Simulation summary

| crystal | symmetry | system | method | result |
|---|---|---|---|---|
| orthorhombic Zr2Mo2InTe8 | Imm2, #44 | (001) in-plane biaxial strain of +1%, no out-of-plane cell relaxation | PBE | ⟨dNN⟩ 2.773 Å; d_min(Mo–first shell) 2.699 Å; maximum first-shell Mo–neighbour separation r_max 3.303 Å |
| GeSi3O8 | P2/m | +2% biaxial strain in the (001) plane, other dimensions held | PBE | ⟨dNN⟩ 1.827 Å; d_min(Si–first shell) 1.804 Å; maximum first-shell Si–neighbour separation r_max 1.857 Å |
| tetragonal Pt2Co3Ni3 | P4mm, #99 | keeping the Fe2Co3Ni3 lattice | PBEsol | ⟨dNN⟩ 2.453 Å; average Pt-site bond length (12 nearest neighbors) 2.465 Å |
| ordered Sn0.5Ge0.5Se0.25Te0.75 | - | ultrathin sheet, in-plane strain: +1.6%, biaxial | rev-vdW-DF2 | ⟨dNN⟩ 2.789 Å; vertical distance between the top and bottom atoms 8.720 Å; d_min(Se–first shell) 2.732 Å; maximum first-shell Se–neighbour separation r_max 2.887 Å |
| orthorhombic TiSnS4 | Imma, #74 | +1% uniaxial deformation along [001], cell otherwise fixed | PBE | ⟨dNN⟩ 2.485 Å; d_min(Sn–first shell) 2.573 Å; maximum first-shell Sn–neighbour separation r_max 2.646 Å |
| cubic trinickel aluminide (Ni3Al) | Fm-3m, #225 | keeping the Ni3Sn lattice | PBE | ⟨dNN⟩ 2.571 Å; average Al-site bond length (8 nearest neighbors) 2.571 Å |
| rhombohedral ScGaO3 | R3c, #161 | keeping the InGaO3 lattice | PBE | ⟨dNN⟩ 1.999 Å; average Sc-site bond length (6 nearest neighbors) 2.153 Å |
| hexagonal Nb3AlC2 | P6_3/mmc, #194 | -1.5% uniaxial deformation along [0001], cell otherwise fixed | PBEsol | ⟨dNN⟩ 2.277 Å; d_min(C–first shell) 2.156 Å; maximum first-shell C–neighbour separation r_max 2.214 Å |
| cubic ZrAl | Pm-3m, #221 | keeping the ZrRh lattice | PBE | ⟨dNN⟩ 2.854 Å; average Al-site bond length (8 nearest neighbors) 2.854 Å |
| monoclinic ordered PtS0.75Se0.75Te0.5 | Pm, #6 | +4.5% uniaxial deformation along [100], cell otherwise fixed | PBE+D3(BJ) | ⟨dNN⟩ 2.494 Å; d_min(Te–first shell) 2.643 Å; maximum first-shell Te–neighbour separation r_max 2.680 Å |
| rhombohedral ordered KCl0.6Br0.4 | R-3m, #166 | +1.2% shear, axes [0001] and [11-20] | PBEsol | ⟨dNN⟩ 3.149 Å; d_min(Br–first shell) 3.232 Å; maximum first-shell Br–neighbour separation r_max 3.263 Å |
| MgIrAs2 | R3m | on the lattice of MgIrP2 | PBE | ⟨dNN⟩ 2.352 Å; mean distance between the As site and its first-shell neighbors 2.380 Å |
| trigonal TiGeSi2O8 | P3m1, #156 | keeping the SnGeSi2O8 lattice | r2SCAN | ⟨dNN⟩ 1.681 Å; average Ti-site bond length (4 nearest neighbors) 1.799 Å |
| tetragonal Cd3Al | P4/mmm, #123 | keeping the Ga3Al lattice | PBE | ⟨dNN⟩ 2.907 Å; average Cd-site bond length (12 nearest neighbors) 2.965 Å |
| monoclinic PtNiGeSi | P2_1/m, #11 | +3% uniaxial deformation along [100], cell otherwise fixed | PBE | ⟨dNN⟩ 2.404 Å; d_min(Ge–first shell) 2.404 Å; maximum first-shell Ge–neighbour separation r_max 2.655 Å |
| rhombohedral ordered Al0.5In0.5GaO3 | R3, #146 | keeping the ScInGa2O6 lattice | PBEsol | ⟨dNN⟩ 1.980 Å; average Al-site bond length (6 nearest neighbors) 1.971 Å |
| HfPtS2Se2 | P2/m | +2.25% shear strain between [001] and [010] | PBE+D3(BJ) | ⟨dNN⟩ 2.490 Å; d_min(Hf–first shell) 2.542 Å; maximum first-shell Hf–neighbour separation r_max 2.658 Å |
| orthorhombic LiAg3 | Cmmm, #65 | keeping the AuAg3 lattice | LDA | ⟨dNN⟩ 2.840 Å; average Li-site bond length (12 nearest neighbors) 2.841 Å |
| orthorhombic IrAg | Cmmm, #65 | keeping the CoAg lattice | PBEsol | ⟨dNN⟩ 2.609 Å; average Ir-site bond length (10 nearest neighbors) 2.662 Å |
| tetragonal MnTaNbO6 | P4_2nm, #102 | keeping the MgTaNbO6 lattice | PBEsol | ⟨dNN⟩ 1.989 Å; average Mn-site bond length (6 nearest neighbors) 2.098 Å |
| monoclinic ZnN4H8Br2 | C2/m, #12 | (001) in-plane biaxial strain of +2%, no out-of-plane cell relaxation | r2SCAN | ⟨dNN⟩ 1.302 Å; d_min(Br–first shell) 2.534 Å; maximum first-shell Br–neighbour separation r_max 2.534 Å |
| Mn2PBr | P-6m2 | on the lattice of Cu2PBr | rev-vdW-DF2 | ⟨dNN⟩ 2.313 Å; mean distance between the Mn site and its first-shell neighbors 2.340 Å |
| spinel CdCr2S4 | Fd-3m | +1% biaxial strain in the (001) plane, other dimensions held | PBE | ⟨dNN⟩ 2.449 Å; d_min(Cr–first shell) 2.433 Å; maximum first-shell Cr–neighbour separation r_max 2.440 Å |
| Ti2ZrS6 | P-3m1 | on the lattice of Hf2ZrS6 | r²SCAN+D3(BJ) | ⟨dNN⟩ 2.504 Å; average Ti-site bond length (6 nearest neighbors) 2.477 Å |
| GeSSe | - | ultrathin sheet | LDA | ⟨dNN⟩ 2.423 Å; vertical distance between the top and bottom atoms 3.029 Å; a-axis lattice constant 3.463 Å; lattice parameter b 5.960 Å; average Ge-site bond length (6 nearest neighbors) 2.461 Å |
| orthorhombic ordered W0.5Mo0.5 | Cmmm, #65 | (010) in-plane biaxial strain of +1.5%, no out-of-plane cell relaxation | PBE | ⟨dNN⟩ 2.760 Å; d_min(W–first shell) 2.760 Å; maximum first-shell W–neighbour separation r_max 2.787 Å |
| rhombohedral ScBiGa2O6 | R3, #146 | keeping the YBiGa2O6 lattice | PBE | ⟨dNN⟩ 2.038 Å; average Sc-site bond length (6 nearest neighbors) 2.179 Å |
| rhombohedral ordered In0.8Ga0.2Bi | R3m, #160 | keeping the In4GaSb5 lattice | PBE | ⟨dNN⟩ 2.822 Å; average Bi-site bond length (4 nearest neighbors) 2.840 Å |
| GaAlAsSb | P3m1 | +1.6% biaxial strain in the (0001) plane, other dimensions held | PBE | ⟨dNN⟩ 2.568 Å; d_min(Al–first shell) 2.578 Å; maximum first-shell Al–neighbour separation r_max 2.718 Å |
| WTiO4 | Cmmm | +1.2% shear strain between [100] and [010] | PBE | ⟨dNN⟩ 1.991 Å; d_min(O–first shell) 1.969 Å; maximum first-shell O–neighbour separation r_max 2.030 Å |
| GeAs2S2Te2 | Imm2 | on the lattice of GeSb2S2Te2 | PBE | ⟨dNN⟩ 2.461 Å; mean distance between the As site and its first-shell neighbors 2.888 Å |
| delta-AuSn | P6_3/mmc, #194 | +3% shear, axes [0001] and [11-20] | PBEsol | ⟨dNN⟩ 2.800 Å; d_min(Au–first shell) 2.771 Å; maximum first-shell Au–neighbour separation r_max 2.893 Å |